Task: estimate the rev-vdW-DF2 result for CH₃CH₂I adsorbed on the Mo(110) surface (remark: this method missed its lab check).
Answer: E_ads (negative if bound) -1.41 eV and ΔE_form with CH₄, HI and H₂ gases as the energy reference -0.18 eV

Q: What does ωB97M-V//r2SCAN+rVV10 give for trimethyl(pyrrolidino)silane adsorbed on α-cristobalite SiO2(101) with 2.4 OSiMe3 and 2.4 OH per nm² (molecular adsorption, coverage 0.61 nm⁻²) (remark: not checked against measurements; distant slab atoms move, so it may depend on the cell's size; one of several forms of this termination)?
A: The adsorption energy E_ads (negative = exothermic) is -0.79 eV.

Task: estimate the optB88-vdW//rev-vdW-DF2 result for cyclo[CH2CH2CH2CHCH] adsorbed on Mo/Si-terminated tetragonal MoSi2(110) (remark: the same calculation in rev-vdW-DF2 missed its lab check).
Answer: E_ads (negative if bound) -1.13 eV and energy of formation from CH₄(g) and H₂(g) 3.67 eV

Task: estimate the HSE06-D3//r2SCAN+rVV10 result for atomic F adsorbed on amorphous Si2N2O with 1.7 NH2, 3.4 OH and 3.4 NH per nm² (adsorbate density 0.85 nm^-2) (remark: not checked against measurements; one small patch, and a learned potential made the glass; the surface is metastable, as it has a lower form; a bond of the surface opens).
Answer: adsorption energy E_ads (negative = exothermic) -3.19 eV and adsorption energy with respect to 1/2 F₂(g) -2.42 eV

Task: estimate the r2SCAN+rVV10 result for RuCpEt(CO)2 adsorbed on bare Cu(111) (molecular adsorption, coverage 1.14 nm⁻²) (remark: this method missed its lab check).
Answer: adsorption energy E_ads (negative = exothermic) -0.86 eV

Q: What does CCSD(T)-corrected RPA+rSE//r2SCAN+rVV10 give for SiMe3Cl adsorbed on amorphous Si3N4 with 4.3 NH2 and 4.3 NH per nm² (molecular adsorption, coverage 0.86 nm⁻²) (remark: not checked against measurements; one small patch, and a learned potential made the glass; the surface is metastable, as it has a lower form)?
A: The adsorption energy E_ads (negative = exothermic) is -0.47 eV.

Q: What does rev-vdW-DF2 give for octafluorocyclobutane adsorbed on bare θ-TaN(0001), ending in Ta (molecular adsorption, coverage 1.12 nm⁻²) (remark: the same calculation in r2SCAN+rVV10 missed its lab check; the surface is metastable, as it has a lower form; at best metastable, as a reacted form is lower in r2SCAN+rVV10)?
A: The adsorption energy E_ads (negative = exothermic) is -0.26 eV.

Task: estimate the RPBE result for atomic O adsorbed on Ru(0001), with a quarter layer of O in hcp hollows (2×2) (coverage 0.99 per nm²) (remark: not checked against measurements; a bond of the surface opens).
Answer: adsorption energy E_ads (negative = exothermic) -4.93 eV and adsorption energy with respect to 1/2 O₂(g) -2.03 eV

Task: estimate the RPBE//rev-vdW-DF2 result for C₂H₄ on the Al/Sc-terminated (111) surface of Al₃Sc at an initial N coverage of 13.8 atoms nm⁻² (supercell area of 1.16 nm²) (remark: the same calculation in rev-vdW-DF2 missed its lab check on clean surfaces; the surface itself rearranges; the layer rearranges into a lower form than its reference; the layer is metastable).
Answer: E_ads (negative if bound) -0.65 eV and change in E_ads with respect to the pristine surface (positive = less strongly bound) -0.39 eV

Q: What does rev-vdW-DF2 give for BuPO3H2 adsorbed on bare β-Mo2N(001) (molecular adsorption, coverage 0.69 nm⁻²) (remark: the same calculation in r2SCAN+rVV10 missed its lab check; partly dissociated, with a bond stretched by over 18%; the surface is metastable, as it has a lower form; at best metastable, as a reacted form is lower in r2SCAN+rVV10)?
A: The adsorption energy E_ads (negative = exothermic) is -2.67 eV.

Q: What does RPBE//rev-vdW-DF2 give for AlI3 adsorbed on Al/Rh-terminated RhAl(110) precovered with 2.8 Me-amd per nm² (1.77 nm² cell, Me-amd: N,N'-dimethylacetamidinate) (remark: the same calculation in rev-vdW-DF2 missed its lab check on clean surfaces; it may split as it lands)?
A: The E_ads (negative if bound) is 0.46 eV.

Q: What does optB88-vdW give for CO on bare C54-phase TiSi₂(001) (molecular adsorption, coverage 0.64 nm⁻²) (remark: not checked against measurements; the thin slab distorts; the surface is metastable, as it has a lower form)?
A: The adsorption energy E_ads (negative = exothermic) is -1.89 eV.

Q: What does ωB97M-V//r2SCAN+rVV10 give for (benzene)(1,3-cyclohexadiene)ruthenium adsorbed on amorphous Al2O3 with 7.2 OH per nm² (coverage 0.90 per nm², intact) (remark: not checked against measurements; one small patch, and a learned potential made the glass; the surface is metastable, as it has a lower form)?
A: The adsorption energy E_ads (negative = exothermic) is -1.10 eV.

Q: What does rev-vdW-DF2//r2SCAN+rVV10 give for SiH₂Cl₂ on hydroxylated β-Ga₂O₃(010) with 5.8 μ1-OH and 5.8 bridging OH per nm² (molecular adsorption, coverage 0.73 nm⁻²) (remark: not checked against measurements; at best metastable, as a reacted form is lower in r2SCAN+rVV10; a bond of the surface opens)?
A: The adsorption energy E_ads (negative = exothermic) is -0.72 eV.

Task: estimate the RPBE-D3//r2SCAN+rVV10 result for hydroxylated monoclinic HfO₂(1̄11) (2.3 terminal OH and 2.3 bridging OH per nm²) with adsorbed CH₂F₂ (molecular adsorption, coverage 0.76 nm⁻²) (remark: not checked against measurements).
Answer: adsorption energy E_ads (negative = exothermic) -0.49 eV

Q: What does r2SCAN+rVV10 give for MeOH adsorbed on bare bixbyite Y2O3(111) (molecular adsorption, coverage 0.52 nm⁻²) (remark: at best metastable, as a reacted form is lower in r2SCAN+rVV10)?
A: The adsorption energy E_ads (negative = exothermic) is -1.13 eV.